Os on Al's site in wurtzite AlN (P63mc) (charge -1, spin 1, about C3v symmetry, nucleus: N with 4 Al at 1.86 to 1.90 Å, 4.79 Å from the atom with the most spin, mean of 6 alike) was studied in HSE06 hybrid DFT, where its integrated p spin density inside the atomic PAW sphere equals 0.004 electrons.